We ran DFT-r2SCAN on Lu on BeTe(110) and found that its interface energy is -0.918 J/m².

When the BeTe (110)–Ti5Si3 interface is calculated with DFT-r2SCAN, the interface energy is 1.28 J/m².

When the InAs (001)–V3Si interface is calculated with DFT-r2SCAN, the interface energy is 1.04 J/m².

When the SiGe (001)–Sr5Si3 interface is calculated with DFT-r2SCAN, the interface energy is -0.186 J/m².

When the Si (111)–ErAs interface is calculated with DFT-r2SCAN, the interface energy is 0.242 J/m².

When PtGe on SiGe(001) is calculated with DFT-r2SCAN, the interface energy is 0.608 J/m².

When the GaSb (110)–Er interface is calculated with DFT-r2SCAN, the interface energy is -2.46 J/m².

We ran DFT-r2SCAN on the ZnS (110)–Sr interface and found that its interface energy is -3.95 J/m².

When the CdSe (10-10)–Al interface is calculated with DFT-r2SCAN, the interface energy is 0.564 J/m².

We ran DFT-r2SCAN on the InAs (001)–Ti2AlC interface and found that its interface energy is -0.246 J/m².

We ran DFT-r2SCAN on the CdSe (000-1)–Er3Si5 interface and found that its interface energy is -1.14 J/m².

We ran DFT-r2SCAN on NiGe on GaP(110) and found that its interface energy is 1.17 J/m².

We ran DFT-r2SCAN on the ZnSe (001)–Pt interface and found that its interface energy is 0.757 J/m².

We ran DFT-r2SCAN on the InGaAs2 (001)–Lu interface and found that its interface energy is -3.78 J/m².

We ran DFT-r2SCAN on the SiGe (110)–V5Si3 interface and found that its interface energy is 1.64 J/m².

When the CdS (10-10)–TiAl interface is calculated with DFT-r2SCAN, the interface energy is -0.00707 J/m².

When the GaP (001)–YSi interface is calculated with DFT-r2SCAN, the interface energy is -0.346 J/m².

When the BP (001)–In interface is calculated with DFT-r2SCAN, the interface energy is 0.933 J/m².

When TiC on GaP(110) is calculated with DFT-r2SCAN, the interface energy is 0.437 J/m².

When the InAs (110)–Ru interface is calculated with DFT-r2SCAN, the interface energy is 1.20 J/m².

We ran DFT-r2SCAN on Os on AlP(001) and found that its interface energy is 1.87 J/m².

When the CdZnTe2 (110)–Ir interface is calculated with DFT-r2SCAN, the interface energy is 1.43 J/m².

When the InGaAs2 (001)–ScSi interface is calculated with DFT-r2SCAN, the interface energy is -0.652 J/m².

When the ZnS (001)–RhSi interface is calculated with DFT-r2SCAN, the interface energy is 1.67 J/m².